- Te4As3PO2 [Cm]: MACE-MPA-0+D3(BJ) (machine-learned potential) (remark: without LO-TO splitting) highest optical phonon frequency at Γ 618 cm^-1
- BaCoNi3O8 [R-3m]: CHGNet 0.3.0 (machine-learned potential) (remark: without LO-TO splitting) highest optical phonon frequency at Γ 567 cm^-1
- TaTi5Pt2 [P-4m2]: PET-OMat-S (machine-learned potential) (remark: without LO-TO splitting) highest optical phonon frequency at Γ 331 cm^-1
- CuAlW2O8 [P-3m1]: MACE-MPA-0 (machine-learned potential) (remark: without LO-TO splitting) highest optical phonon frequency at Γ 938 cm^-1